{"compound": "Fe2Al2Si", "space_group": "No. 164", "method": "MACE-MPA-0 (machine-learned potential)", "minimum optical phonon frequency ω_min at the Γ point (imaginary modes negative) [cm⁻¹]": 149.8}
{"compound": "TeSe", "space_group": "P1", "system": "-0.5% uniaxial strain along [100]", "observed": "unstrained Se0.5Te0.5 (alloy, P3121): optical gap = 0.75 eV (approximate, nominal composition, optical absorption)", "method": "HSE06+D3", "remark": "doubtful: the step to a band edge, which was taken from another method's bands, may not hold here", "theoretical Eg (direct) [eV]": 1.547}
{"compound": "Zn4PbGeO8", "space_group": "No. 12", "method": "SevenNet-l3i5+D3(BJ) (machine-learned potential)", "minimum optical phonon frequency ω_min at the Γ point (imaginary modes negative) [cm⁻¹]": 52.68}
{"compound": "NpBi2", "space_group": "Cmce", "method": "DFT (r2SCAN)", "atomic volume [Å³ per atom]": 31.3}
{"compound": "CoPtNi3Al3", "space_group": "P4mm", "method": "MACE-MPA-0 (machine-learned potential)", "incompressibility [GPa]": 181}
{"compound": "CoSnO3", "space_group": "No. 148", "system": "-3% uniaxial strain along [0001]", "method": "DFT (PBEsol)", "total magnetic moment per atom [μ_B/atom]": 0.60}
{"compound": "La3Pb4", "space_group": "No. 71", "method": "MACE-MPA-0 (machine-learned potential)", "remark": "without LO-TO splitting", "top zone-centre optical mode [cm⁻¹]": 120}
{"compound": "Ta4ReTe10", "space_group": "No. 8", "method": "r2SCAN-L", "remark": "doubtful: it includes the strain energy of another functional's geometry", "E_f [eV per atom]": -0.32}